Calculated properties

According to DFT (r2SCAN), monoclinic IrSr₂ (C2/m, no. 12) has an avg. Bader vol. (Sr) of 25.1 Å³ and an avg. Bader vol. (Ir) of 45.3 Å³.
According to DFT (r2SCAN), LaRhAgGa2 (P4/nmm) has an avg. Bader vol. (La) of 22.4 Å³, an avg. Bader vol. (Rh) of 20.4 Å³, an avg. Bader vol. (Ag) of 23.0 Å³ and an avg. Bader vol. (Ga) of 17.2 Å³.
At the DFT (r2SCAN) level, cubic SnFe₄Ti (F4̄3m, no. 216) shows an avg. Bader vol. (Ti) of 10.9 Å³, an avg. Bader vol. (Fe) of 13.2 Å³ and an avg. Bader vol. (Sn) of 19.4 Å³.
According to r²SCAN+rVV10, K2ZnGeTe4 (I-42m) has an avg. Bader vol. (K) of 21.0 Å³, an avg. Bader vol. (Zn) of 16.6 Å³, an avg. Bader vol. (Ge) of 19.5 Å³ and an avg. Bader vol. (Te) of 43.2 Å³.
At the r²SCAN+U level, orthorhombic Fe₄O₂₁As₃ (Cmm2, no. 35) shows an avg. Bader vol. (Fe) of 9.5 Å³, an avg. Bader vol. (As) of 7.7 Å³ and an avg. Bader vol. (O) of 16.7 Å³.
According to DFT (r2SCAN), tetragonal InZnSr₂ (P4/mmm, no. 123) has an avg. Bader vol. (Sr) of 22.1 Å³, an avg. Bader vol. (Zn) of 37.0 Å³ and an avg. Bader vol. (In) of 45.6 Å³.
At the DFT (r2SCAN) level, Sn5As4P (I4/mmm) shows an avg. Bader vol. (Sn) of 21.4 Å³, an avg. Bader vol. (As) of 25.4 Å³ and an avg. Bader vol. (P) of 24.5 Å³.
According to r²SCAN+rVV10, triclinic SnUIn₂Cl₈ (P1̄, no. 2) has an avg. Bader vol. (In) of 33.6 Å³, an avg. Bader vol. (U) of 19.1 Å³, an avg. Bader vol. (Sn) of 21.9 Å³ and an avg. Bader vol. (Cl) of 31.8 Å³.
At the DFT (r2SCAN) level, orthorhombic RhFe₄V (Cmmm, no. 65) shows an avg. Bader vol. (V) of 10.4 Å³, an avg. Bader vol. (Fe) of 12.0 Å³ and an avg. Bader vol. (Rh) of 17.3 Å³.
According to DFT (r2SCAN), hexagonal NiSrAs (P6₃/mmc, no. 194) has an avg. Bader vol. (Sr) of 18.8 Å³, an avg. Bader vol. (Ni) of 18.4 Å³ and an avg. Bader vol. (As) of 27.4 Å³.
According to r²SCAN+rVV10, 3R-NbSe2 (R3m) has an avg. Bader vol. (Nb) of 13.9 Å³ and an avg. Bader vol. (Se) of 26.8 Å³.
According to DFT (r2SCAN), Ca3MgNi8 (R3m) has an avg. Bader vol. (Ca) of 12.2 Å³, an avg. Bader vol. (Mg) of 6.3 Å³ and an avg. Bader vol. (Ni) of 16.4 Å³.